First-principles data

crystal; symmetry; system; method; lowest optical-branch frequency at the BZ center (negative for an imaginary mode) [1/cm]
Co2GeMn; Fm-3m; -4.5% (001) biaxial strain, out-of-plane dimension fixed; HSE06; 241.2
1T-palladium diselenide; -; -; optPBE-vdW; 111.2